Within r²SCAN, Co2Zn2N (space group P4/mmm) is found to have a density of 7.89 g/cm³, an energy above competing phases of 213 meV/atom, a cohesive energy of 3.28 eV/atom and a states at Fermi level of 0.49 per eV per atom.
MgZr (space group P4/nmm, tetragonal) was studied in r²SCAN, where its density equals 4.21 g/cm³, its energy above competing phases equals 31 meV/atom, its cohesive energy equals 3.69 eV/atom and its states at Fermi level equals 0.63 per eV per atom.
Within r²SCAN, YSc3S6 (space group Ia-3, cubic) is found to have a density of 3.07 g/cm³, an energy above competing phases of 59 meV/atom and a cohesive energy of 5.59 eV/atom.
Ac4SbSi2O8F (space group P21/m, monoclinic) was studied in r²SCAN, where its density equals 7.13 g/cm³, its energy above competing phases equals 34 meV/atom and its cohesive energy equals 6.46 eV/atom.